DFT results

ωB97M-V//ωB97X-D3(BJ) gives gaseous ZrMe3 (name: trimethylzirconium) a Zr 4d weight in the hole orbital created by vertical ionization of 69 %, a Zr 5s weight in the hole orbital created by vertical ionization of 24 %, a hole-orbital weight outside the occupied free-atom shells (vertical ionization) of 4 % and an RMS radius of the orbital vacated by vertical ionization of 1.6 Å.
ωB97M-V//ωB97X-D3(BJ) gives gaseous ZrClI (name: chloroiodozirconium) (remark: not a one-electron transition, so may not be a spectrum's first strong band) a Zr 4d weight in the hole orbital created by vertical ionization of 81 %, a Zr 5s weight in the hole orbital created by vertical ionization of 11 %, a hole-orbital weight outside the occupied free-atom shells (vertical ionization) of 6 % and an RMS radius of the orbital vacated by vertical ionization of 1.4 Å.
ωB97M-V//ωB97X-D3(BJ) predicts that gaseous Zr(OH)2 (name: dihydroxozirconium) (remark: a ground state's spin is unsure; not a one-electron transition, so may not be a spectrum's first strong band) has a Zr 4d weight in the hole orbital created by vertical ionization of 90 %, a hole-orbital weight outside the occupied free-atom shells (vertical ionization) of 7 % and an RMS radius of the orbital vacated by vertical ionization of 1.4 Å.
ωB97M-V//ωB97X-D3(BJ) predicts that gaseous Zr(MeCp)Me (name: methyl(methylcyclopentadienyl)zirconium) has a Zr 4d weight in the hole orbital created by vertical ionization of 48 %, a Zr 5s weight in the hole orbital created by vertical ionization of 44 %, a C 2p weight in the hole orbital created by vertical ionization of 5 % and an RMS radius of the orbital vacated by vertical ionization of 1.9 Å.
ωB97M-V//ωB97X-D3(BJ) gives gaseous ZrMeF (name: fluoro(methyl)zirconium) (remark: a ground state's spin is unsure) a Zr 4d weight in the hole orbital created by vertical ionization of 90 %, a hole-orbital weight outside the occupied free-atom shells (vertical ionization) of 7 % and an RMS radius of the orbital vacated by vertical ionization of 1.4 Å.
ωB97M-V//ωB97X-D3(BJ) gives gaseous Zr(NEtMe)2 (name: bis(ethylmethylamido)zirconium) (remark: a ground state's spin is unsure; spin-contaminated) a Zr 4d weight in the hole orbital created by vertical ionization of 47 %, a Zr 5s weight in the hole orbital created by vertical ionization of 44 %, a hole-orbital weight outside the occupied free-atom shells (vertical ionization) of 4 % and an RMS radius of the orbital vacated by vertical ionization of 1.9 Å.
ωB97M-V//ωB97X-D3(BJ) gives gaseous ZrCp(NMe2)2 (name: (cyclopentadienyl)bis(dimethylamido)zirconium) a Zr 4d weight in the hole orbital created by vertical ionization of 75 %, a Zr 5s weight in the hole orbital created by vertical ionization of 16 %, a C 2p weight in the hole orbital created by vertical ionization of 5 % and an RMS radius of the orbital vacated by vertical ionization of 1.7 Å.
ωB97M-V//ωB97X-D3(BJ) predicts that gaseous ZrCp (name: (cyclopentadienyl)zirconium) (remark: a ground state's spin is unsure) has a Zr 4d weight in the hole orbital created by vertical ionization of 88 %, a C 2p weight in the hole orbital created by vertical ionization of 9 % and an RMS radius of the orbital vacated by vertical ionization of 1.6 Å.